Simulation summary

Q: What does r2SCAN give for Ca1 Ir2 Ta1 Ti1 (No. 119)?
A: The mean ε2 over 800–2500 nm (interband only, no Drude term) is 26.